First-principles data

α-TeO2 (space group P41212), (101) surface, 4.1 Å film; WC; ionization potential 5.35 eV
Mg2TaN3 (space group Cmc2_1), (100) slab, film thickness 10.1 Å; r2SCAN; ionization potential 4.89 eV
BaHfWN4 (space group P2_1/m), (110) slab, film thickness 7.9 Å; TPSS; ionization potential 3.72 eV
barium diselenite (space group C2/c), two-dimensional (2D) nanosheet, 2-layer-thick film; PBEsol+D3; ionization potential 6.22 eV
yttrium fluoroselenide (space group P4/nmm), (101) slab, film thickness 10.1 Å; HSEsol; ionization potential 4.88 eV
CdZnSeTe (space group Cc), (010) slab, film thickness 8.6 Å; optB88-vdW; ionization potential 5.66 eV
BaCu2S2 (space group Pnma), (001) surface, 10.2 Å film; r2SCAN+D4; ionization potential 2.69 eV
Na6AsBi (space group P-6m2), (11-20) slab, film thickness 5.2 Å; optPBE-vdW; ionization potential 3.07 eV
BeCdSn2As4 (space group I-4), (100) slab, film thickness 5.8 Å; HSE06; ionization potential 5.02 eV
Sr3Cu2O5 (space group Immm), (010) slab, film thickness 3.9 Å; vdW-DF-cx; ionization potential 3.43 eV
ordered ZrS1.75Se0.25 (space group Cm), two-dimensional (2D) nanosheet, 2-layer-thick film; TASK; ionization potential 6.74 eV
magnesium tetraboride (space group Pnma), (001) slab, film thickness 7.4 Å; HSE06; ionization potential 3.75 eV
GaAl3P2Sb2 (space group Cm), (010) slab, film thickness 8.2 Å; PBEsol; ionization potential 5.21 eV
strontium hexafluorogermanate (space group R-3m), (11-20) slab, film thickness 3.6 Å; optB88-vdW; ionization potential 9.04 eV
Li2HgSiSe4 (space group I-42m), (100) slab, film thickness 11.4 Å; EV93; ionization potential 4.77 eV
KTe (space group P63/mmc), (11-20) surface, 13.9 Å film; r2SCAN; ionization potential 3.97 eV